{"formula": "baddeleyite-type HfO2", "case": "C_O center, charge +3, spin 1/2, on the O site with 3 Hf at a mean 2.08 Å, about C1 symmetry, nucleus: O with 1 C at 1.38 Å and 2 Hf at 2.20 Å, 1.38 Å from the atom with the most spin", "xc": "HSE06", "isotropic part of the ¹⁷O hyperfine tensor [MHz]": -12.1, "axial component of the ¹⁷O hyperfine tensor, (A∥ − A_iso)/2 [MHz]": -18.9, "eQV_zz/h at the ¹⁷O nucleus [MHz]": -7.38, "EFG asymmetry parameter η": 0.61, "Voronoi spin population of the atom [electrons]": 0.107, "s-orbital spin population in the atom's PAW sphere [electrons]": 0.002}
{"formula": "bare (101) surface of anatase TiO2", "case": "Cl atom (in Cl2Hf; bonded to Hf, and to Ti of the surface) of the adsorbed product of the step HfCl3* → HfCl2* + Cl* (earlier: HfCl4 dissociates at its bond to Cl), surface coverage 0.86 nm⁻²", "xc": "PBEsol ΔSCF on r2SCAN+rVV10 geometries", "remark": "not checked against measurements; the product may have lower forms", "Cl 2p3/2 binding energy shift relative to Cl bonded to Hf in gas-phase HfCl4 [eV]": -1.87}
{"formula": "α-AlF3", "case": "Cl_F center", "xc": "r2SCAN with HSE06 band edges", "remark": "an unsure finite-size correction; the carriers may be the host's own; a charge may not be stable; the host's gap may be too narrow", "double donor level (+2/+1) above Ev [eV]": 0.84, "double donor level (+2/+1) below Ec [eV]": 9.68}
{"formula": "Cu", "sg": "Fm-3m, cubic", "case": "Cu-vacancy-assisted migration of Cu-site Ag, path: the lowest for long-range travel", "xc": "r²SCAN", "barrier height for migration [eV]": 0.81}